Task: estimate the mBEEF result for Ta3Nb2CrC6 in P3m1.
Answer: density of states within about 0.4 eV of the Fermi level 0.306 states/eV per atom, spin polarisation near the Fermi level -4.43 % and largest spin moment on one atom 2.531 μB